Simulation summary

NaCu₃TiS₄ [P-43m]
functional: PET-OMat-S (machine-learned potential)
frequency of the lowest Γ-point optical mode (negative values denote imaginary frequencies): 81.65 cm^-1
κl,avg (300 K): 1.649 W/(m·K)
direction-averaged lattice contribution to the thermal conductivity at 300 K with every element isotopically pure: 1.654 W/(m·K)

Nb₄ZnSnC₂ [P-6m2]
functional: PBEsol
frequency of the lowest Γ-point optical mode (negative values denote imaginary frequencies): 68.20 cm^-1
phonon-induced electrical resistivity parallel to the basal plane at 300 K: 32.65 μΩ-cm
ρc (phonon-limited, 300 K): 54.23 μΩ-cm
dimensionless electron–phonon coupling λel-ph: 0.496
electronic mean free path ℓ at 300 K: 4.204 nm

In4Sb3Bi [P-43m], +1.5% biaxial strain in the (001) plane
functional: MACE-MPA-0 (machine-learned potential)
frequency of the lowest Γ-point optical mode (negative values denote imaginary frequencies): 38.40 cm^-1

NaGeP [R3m]
functional: PET-OMAD-S (machine-learned potential)
frequency of the lowest Γ-point optical mode (negative values denote imaginary frequencies): 108.8 cm^-1

In₂AlP₂As [P-3m1]
functional: PET-OMat-S (machine-learned potential)
frequency of the lowest Γ-point optical mode (negative values denote imaginary frequencies): 62.38 cm^-1

Sr2ZrO3F2 [P4/nmm], on the lattice of Sr2TiO3F2
functional: r2SCAN
frequency of the lowest Γ-point optical mode (negative values denote imaginary frequencies): 50.40 cm^-1
average high-frequency dielectric constant: 3.206
n∞ (orientational average): 1.790
optical birefringence (extraordinary minus ordinary): -0.061

In₃TiAl₂Sb₆ [Pmm2]
functional: PBEsol
frequency of the lowest Γ-point optical mode (negative values denote imaginary frequencies): 26.70 cm^-1

Rh2In2Sn [P-3m1], +3% biaxial strain in the (0001) plane
functional: PBEsol
frequency of the lowest Γ-point optical mode (negative values denote imaginary frequencies): 90.08 cm^-1

Hg₃SeTe₂ [I-4m2], under uniaxial strain of -0.75% in the [100] direction
functional: r2SCAN
frequency of the lowest Γ-point optical mode (negative values denote imaginary frequencies): 14.55 cm^-1

PCl₃ (phosphorus trichloride) [P6₃], at 0.5 GPa
functional: HSE06+D3
frequency of the lowest Γ-point optical mode (negative values denote imaginary frequencies): 40.31 cm^-1

SrSnSeO₆ [P312], same cell size and shape as CaSnSeO₆
functional: r2SCAN
frequency of the lowest Γ-point optical mode (negative values denote imaginary frequencies): 98.84 cm^-1
average high-frequency dielectric constant: 3.405
n∞ (orientational average): 1.845
optical birefringence (extraordinary minus ordinary): -0.166

Al₅BN₆ [P31m]
functional: PBEsol
frequency of the lowest Γ-point optical mode (negative values denote imaginary frequencies): 252.4 cm^-1
κl,avg (300 K): 119.4 W/(m·K)
phonon thermal conductivity perpendicular to the c-axis at 300 K: 115.5 W/(m·K)
c-axis lattice thermal conductivity at 300 K: 127.4 W/(m·K)
direction-averaged lattice contribution to the thermal conductivity at 300 K with every element isotopically pure: 120.0 W/(m·K)

YCoAl2 [Cmcm], +1.5% uniaxial strain along [100]
functional: PBEsol
frequency of the lowest Γ-point optical mode (negative values denote imaginary frequencies): 119.1 cm^-1

In₂Bi₂Se₅ [P-3m1], -1.5% biaxial strain parallel to (0001)
functional: rVV10
frequency of the lowest Γ-point optical mode (negative values denote imaginary frequencies): -39.41 cm^-1

Ti₂Ni₃Al [P4/mmm]
functional: HISS
frequency of the lowest Γ-point optical mode (negative values denote imaginary frequencies): -155.7 cm^-1

NaAuTe [F-43m]
functional: AM05
frequency of the lowest Γ-point optical mode (negative values denote imaginary frequencies): 56.79 cm^-1

Ti2Sn3S4Se6 [P3m1], on the lattice of Hf2Sn3S4Se6
functional: PET-OMat-S+D3(BJ) (machine-learned potential)
frequency of the lowest Γ-point optical mode (negative values denote imaginary frequencies): -108.6 cm^-1

ordered Mg₀.₅Zn₀.₅Se [Pmn2₁], same cell size and shape as MgCdSe₂
functional: r2SCAN
frequency of the lowest Γ-point optical mode (negative values denote imaginary frequencies): -25.92 cm^-1

inverse perovskite La₃InO
functional: PBEsol
frequency of the lowest Γ-point optical mode (negative values denote imaginary frequencies): 88.18 cm^-1
dimensionless electron–phonon coupling λel-ph: 0.299
electronic mean free path ℓ at 300 K: 8.215 nm

Mg₂Cd₅S₇ [R3m]
functional: HSE06
frequency of the lowest Γ-point optical mode (negative values denote imaginary frequencies): 24.73 cm^-1

ZrPt2Ag [I4/mmm]
functional: HSEsol
frequency of the lowest Γ-point optical mode (negative values denote imaginary frequencies): 123.7 cm^-1

SrPtMg₂Si [I4mm]
functional: PBEsol
frequency of the lowest Γ-point optical mode (negative values denote imaginary frequencies): 91.43 cm^-1
phonon-induced electrical resistivity parallel to the basal plane at 300 K: 25.60 μΩ-cm
ρc (phonon-limited, 300 K): 7.433 μΩ-cm
dimensionless electron–phonon coupling λel-ph: 0.270
electronic mean free path ℓ at 300 K: 12.83 nm

Cd₂HgSTe₂ [P3m1]
functional: r2SCAN
frequency of the lowest Γ-point optical mode (negative values denote imaginary frequencies): 20.10 cm^-1
κl,avg (300 K): 1.290 W/(m·K)
c-axis lattice thermal conductivity at 300 K: 1.101 W/(m·K)

ordered ZrMo₀.₅W₀.₅Ge₂Si₂ [C222]
functional: PET-OMat-S (machine-learned potential)
frequency of the lowest Γ-point optical mode (negative values denote imaginary frequencies): 88.81 cm^-1

ordered In₀.₈Al₀.₂N [Imm2], under uniaxial strain of +1.2% in the [010] direction
functional: GFN1-xTB (tight binding)
frequency of the lowest Γ-point optical mode (negative values denote imaginary frequencies): 61.52 cm^-1

ordered Sn₀.₂₅Ge₀.₅Si₀.₂₅O₂ [P2/m]
functional: PBEsol
frequency of the lowest Γ-point optical mode (negative values denote imaginary frequencies): 143.3 cm^-1
average high-frequency dielectric constant: 4.316
n∞ (orientational average): 2.077

Ba₂Pt₂Zn [Immm]
functional: PBEsol
frequency of the lowest Γ-point optical mode (negative values denote imaginary frequencies): 67.37 cm^-1
dimensionless electron–phonon coupling λel-ph: 0.484
electronic mean free path ℓ at 300 K: 5.327 nm

ordered Mg₀.₄Zn₀.₆Te [I-4m2], under uniaxial strain of +0.75% in the [110] direction
functional: r2SCAN
frequency of the lowest Γ-point optical mode (negative values denote imaginary frequencies): 35.04 cm^-1
average high-frequency dielectric constant: 6.546
n∞ (orientational average): 2.559

VPd2Al [Fm-3m]
functional: PBEsol
remark: not the ground state
frequency of the lowest Γ-point optical mode (negative values denote imaginary frequencies): 106.7 cm^-1

Pd₄Zn₂GaSn [P4/mmm]
functional: PBEsol
frequency of the lowest Γ-point optical mode (negative values denote imaginary frequencies): 82.75 cm^-1
phonon-induced electrical resistivity parallel to the basal plane at 300 K: 17.64 μΩ-cm
ρc (phonon-limited, 300 K): 15.11 μΩ-cm
dimensionless electron–phonon coupling λel-ph: 0.695
electronic mean free path ℓ at 300 K: 6.162 nm

Zr₂Ti₃VO₂ [Imm2], under uniaxial strain of -3.6% in the [010] direction
functional: HSE06
frequency of the lowest Γ-point optical mode (negative values denote imaginary frequencies): 157.4 cm^-1

ScPtRhZn [I-4m2]
functional: MACE-MPA-0 (machine-learned potential)
frequency of the lowest Γ-point optical mode (negative values denote imaginary frequencies): 129.3 cm^-1